Computed values

Q: What does LDA on r²SCAN+rVV10 geometries give for a freestanding (011)-oriented ZrO2 thin film 8 cation layers thick, cut from the ferroelectric orthorhombic Pca2_1 phase (polar axis along c, 3 H2O adsorbed on each surface and 1 H⁺ transferred from the positive to the negative surface per 38 Å² cell) (remark: not checked against measurements; rough, as the bare film leaves this phase)?
A: The energy change per cell on H2O uptake, relative to the bare film (negative if favourable) is -9.085 eV.